[r2SCAN+rVV10] wurtzite Al0.75Sc0.25N with Mg on 12.5% of the cation sites and compensating vacancies on 4.17% of the N sites, stress-free, one quasi-random Al30Sc12Mg6N46 cell (remark: this method missed its lab check): in-plane optical dielectric constant (perpendicular to c) = 4.93, optical dielectric constant along the c-axis = 5.20
[transition-state theory on ωB97M-V//r2SCAN+rVV10] amorphous SiO2 surface bearing 4.1 OH groups per nm², H2O adsorbed on a full inhibitor layer of butylphosphonic acid (bound by BuPO3H2 + OH* → PC4H10O3* + H2O; 3.4 per nm²), 1.45 nm² of surface per supercell (remark: r2SCAN+rVV10 missed its lab check on layers' densities and losses; one patch of a glass that a learned potential made; the slab has a lower form): Arrhenius desorption activation energy of the intact molecule at 250 °C = 0.73 eV, decadic logarithm of the molecular desorption rate constant in s⁻¹ at 150 °C = 7.5, decadic logarithm of the molecular desorption rate constant in s⁻¹ at 250 °C = 9.1, decadic logarithm of the molecular desorption rate constant in s⁻¹ at 350 °C = 10.2, decadic logarithm of the molecular desorption rate constant in s⁻¹ at 450 °C = 11.0
[HSE06 ΔSCF on r2SCAN geometries] rutile GeO2, Vac_Ge-F_O complex, charge -3, atom: O with 2 Ge at 1.75 to 1.76 Å, 2.0 Å from the defect (remark: such values missed their lab check): O 1s binding energy shift with respect to the pristine bulk = -2.69 eV
[ωB97M-V//ωB97X-D3(BJ)] gaseous Mo(CO)2(CNMe), name: dicarbonyl(methyl isocyanide)molybdenum (remark: a ground state's spin is unsure): ΔE_relax (cation, neutral geometry → cation geometry) = -0.30 eV
[HSE06 hybrid DFT] Si, Au_Si center, charge 0, spin 1/2, about C1 symmetry, nucleus: Si with 4 Si at 2.35 to 2.36 Å, 7.79 Å from the atom with the most spin (remark: not the lowest state that a search found; the ground state is unsure; the isotropic part lacks core polarization): smallest-magnitude principal value of the ²⁹Si hyperfine tensor = -13.9 MHz, middle principal silicon-29 HFC value by magnitude = -14.5 MHz, largest-magnitude principal component of A(²⁹Si) = -27.0 MHz
[rev-vdW-DF2//r2SCAN+rVV10] bare Rh(100) following oxygen adsorption, 0.9 × 10¹⁴ cm⁻² O added, reaction 1/2 O2(g) → O(surface), periodic surface cell, 1.15 nm² in area (remark: r2SCAN+rVV10 missed its lab check): coverage-averaged reaction energy, 0 → this coverage = -2.19 eV
[rev-vdW-DF2] CH2NH2(ads) → CHNH2(ads) + H(ads) on Si-terminated Mo3Si(110) (remark: not checked against measurements): energy of reaction with all species adsorbed separately = 0.48 eV
[transition-state theory on rev-vdW-DF2//r2SCAN+rVV10] hydroxylated monoclinic ZrO2(-111), with 4.5 bridging OH per nm², reaction O-H* + HfCl4 → O-HfCl3* + HCl at a full inhibitor layer of aniline (bound by aniline + OH* → C6H6N* + H2O; 2.3 per nm²), less one molecule per cell,, 1.33 nm² cell, gas at 10 Pa (remark: not checked against measurements; from a constrained structure, not a true saddle; the true top may be higher; with estimated vibrations): kB T² d ln k/dT for the reaction from the adsorbed state at 250 °C = 0.81 eV, base-10 logarithm of the unimolecular rate constant from the adsorbed state in s⁻¹ at 250 °C = 5.3, log10 of the reactive sticking probability at 250 °C = 0.0
[r2SCAN+SOC + Boltzmann transport] AlB2-type TaB2 (remark: the same calculation in r2SCAN missed its lab check; the phonons aren't converged): phonon-limited electron mean free path at 295 K along the a axis, calculated as ρλ divided by the phonon-limited resistivity = 4.70 nm, c-axis electron mean free path at 295 K, ρλ/ρph = 4.60 nm, current-weighted average electronic mean free path in the a direction at 295 K = 5.48 nm, current-weighted electron mean free path along the c axis at 295 K = 5.35 nm
[rev-vdW-DF2] PhEt overlayer on Mo(111), 1.2 nm² cell, PhEt: ethylbenzene (remark: not checked against measurements): average binding energy per adsorbate at 0.8 per nm², with negative meaning bound = -2.04 eV, average binding energy per adsorbate at 1.7 per nm², with negative meaning bound = -1.91 eV, average binding energy per adsorbate at 2.5 per nm², with negative meaning bound = -1.80 eV, average binding energy per adsorbate at 3.3 per nm², with negative meaning bound = -1.27 eV
[DFT (PBEsol)] (In + Sb)-doped rutile TiO2 (8-f.u. cell, Ti sites substituted with 4 In and 4 Sb), lowest-energy config. found, stress = 0, SG P-421m, ideal rutile axes a ≤ b (remark: the same calculation in r2SCAN+rVV10 missed its lab check; undoped rutile TiO2 comes out much too soft): soft-mode wavenumber along a = 105 cm^-1, soft-mode frequency (E ∥ b) = 105 cm^-1, frequency of the soft mode polarized along c = 267 cm^-1
[B3LYP-D4/C-PCM] Si-O hydrolysis step in acidic wet etching of low-k OSG (modeled by the Si(CH3)(OH)2-OSi(OH)3 cluster) with aqueous H3O⁺, explicit solvation by 3 further H2O, 1 mol dm⁻³ etchant, by an associative mechanism (remark: this method missed its lab check; probably too high, as the hydronium must stay beside the bond): free-energy increase ΔG at 25 °C between the two states identified by ωB97M-V as setting the barrier = 102.0 kJ/mol
[r2SCAN on r2SCAN+rVV10 geometries] bare β-Si3N4(0001), surface N atom (bonded to 2 Si, and to Al of the adsorbate; 0.4 Å below the adsorbate-free surface's top heavy atom; one of 3 alike) beside reacted AlMe2Cl (split into Al (on N), 2 × CH3 (on Si) and Cl (on Si)), coverage 0.67 per nm² (remark: the surface is metastable, as it has a lower form; other products may be lower): ground-state partial charge on N from Bader analysis = -2.29 e, N Bader charge (core-hole state, incl. hole charge) = -1.72 e, range of initial-state N 1s core-level shifts among like atoms (max − min) = 0.19 eV
[HSE06 hybrid DFT] O dangling bond (backed by one Ge) near the interface of GeO2 on Ge(001), a-GeO2 side of interface 2, d = 5.0 Å (remark: one site in one model; one charge is only metastable; this method missed its lab check): vertical CTL (0 → -1) referenced to the Ge VBM = 0.88 eV, E_rel (q: 0 → -1, after the vertical transition) = 0.97 eV, 1D configuration coordinate offset ΔQ, charge states 0/-1 = 4.3 amu^½ Å
[r2SCAN+rVV10 + transition-state theory with a kT/h prefactor] undercoordinated Si atom with three Si neighbours near the interface of a HfO2/SiO2 stack on Si(001), 0.6 Å into the Si from interface 4, the lower (001) face of Si against SiO2, total charge 0, reaction: Si• + H2 → Si-H + H (remark: one path at one site in one model; the released atom ends up bonded, not free; an end point may not be fully relaxed; more than one step, with one saddle converged; the same calculation in HSE06 missed its lab check): decadic logarithm of the forward rate constant in 1/s, corrected for zero-point energy, at 125 °C = 2.3, decadic logarithm of the forward rate constant in 1/s, corrected for zero-point energy, at 400 °C = 6.9
[RPBE//r2SCAN+rVV10] bare Al(111) following oxygen adsorption, 3.6 × 10¹⁴ cm⁻² O added, reaction O(g) → O(surface), periodic surface cell, 0.83 nm² in area (remark: r2SCAN+rVV10 missed its lab check): coverage-averaged reaction energy, 0 → this coverage = -6.92 eV
[r2SCAN meta-GGA] F at the coincidence interface of Rh(111) with Ta-terminated WC-type TaN(0001), one solute atom per 1.00 nm², matched at 16:13 surface cells, rotated by 13.9°, TaN strained by 1.5% and 1.5% (remark: not checked against measurements; an idealized interface, with no sites tried inside the TaN; the host has moments that may be an artifact; the conductor would break within itself first): surface segregation energy E_seg^surf relative to substitution in bulk Rh, solute on the Rh fracture surface (negative if bound) = -3.73 eV
[r2SCAN+rVV10] SiBCN glass (H atomic fraction 8%, model stoichiometry Si28B24N54C8H10), one H2O molecule, most stable site in a single supercell, center 1.9 Å from the nearest unperturbed host atom, shortest guest–host distance d(O–B) = 1.61 Å, static (remark: the glass is a bond-switching model; for the intact gas, which may also react with the glass): highest harmonic normal-mode frequency of the gas species with the glass network fixed = 3130 cm^-1, 2nd highest harmonic frequency of the guest (host atoms fixed) = 3080 cm^-1, guest harm. vib. freq. (3rd highest, glass fixed) = 1550 cm^-1, harmonic vibrational frequency of the guest's 4th highest mode with the glass atoms frozen = 1090 cm^-1, harmonic vibrational frequency of the guest's 5th highest mode with the glass atoms frozen = 1020 cm^-1, harmonic vibrational frequency of the guest's 6th highest mode with the glass atoms frozen = 670 cm^-1
[r2SCAN+rVV10] clean (110) facet of W, reaction [C4H10O3P]H* + MoO2Cl2 → [C4H10O3P]MoOCl2(OH)* at a full inhibitor layer of butylphosphonic acid (bound by BuPO3H2 → PC4H10O3* + ½ H2; 5.4 per nm²), 1.48 nm² of surface per supercell (remark: not checked against measurements): energy of the transition state with respect to the separated reactants = -0.47 eV, reaction energy before product desorption, relative to the separated reactants = -0.76 eV
[r2SCAN meta-GGA] amorphous In-Ga oxide (In:Ga = 3:1), Ga atom (bonded to 4 O; 3.47 Å from the defect) at interstitial H (charge -1; as a hydroxyl; nearest metals In at 2.6 Å, In at 2.6 Å, In at 2.7 Å, Ga at 2.8 Å and Ga at 2.9 Å) (remark: such values missed their lab check; a learned potential made the glass; it may ionize in a larger cell; metals trap two of the electrons, and in HSE06 such forms are almost never as stable as charge +1): quadrupole interaction constant C_Q of the ⁷¹Ga nucleus = 19.8 MHz, EFG tensor asymmetry = 0.12
[PBEsol ΔSCF on HSE06 geometries] SiO2/Si(001) stack, Si atom (bonded to 3 O at 1.62 to 1.63 Å and 1 Si at 2.40 Å; 1.3 Å from the defect's centre; 2.4 Å into the amorphous SiO2 from the interface) at an O vacancy (charge 0; 1.4 Å into the amorphous SiO2 from the interface) in a stack (remark: atoms' shifts narrowly missed their lab check; one small model of the interface; the frozen core made Si's shifts 12% too large in test molecules; includes this model's interface dipole): Si 2p binding energy shift with respect to the average in the interior of defect-free silicon = 2.69 eV, ΔE_init(Si 2p) relative to the mean binding energy inside the defect-free Si = 1.28 eV, Si 2p XPS shift, screening part (ref. average peak position inside defect-free silicon) = 1.41 eV
[ωB97X-D3(BJ)] gaseous BCl2(acac)⁻, doublet, anion of: (acetylacetonato)dichloroborane: ZPVE = 3.233 eV
[DFT (PBEsol)] polar orthorhombic HfO2 (space group 29) with cation-site Mg at 3.12% and compensating O vacancies on 1.56% of the O sublattice, coherent with the (111) plane of the polar phase at -2% biaxial strain, in its own most stable orientation, one SQS supercell (Hf31MgO63) (remark: not checked against measurements): smallest pseudocubic lattice constant = 4.988 Å, bpc (apc ≤ bpc ≤ cpc) = 5.021 Å, longest pseudocubic axis = 5.177 Å
[scalar-relativistic LDA] isolated neutral Ar–Ag diatomic system, lowest-lying state found, classical elastic scattering, repulsive part of the interaction, vs. relative kinetic energy (remark: not checked against measurements): momentum-transfer cross section at 100 eV = 3.97 Å², momentum-transfer cross section at 300 eV = 2.43 Å², momentum-transfer cross section at 1000 eV = 1.32 Å², momentum-transfer cross section at 3000 eV = 0.645 Å²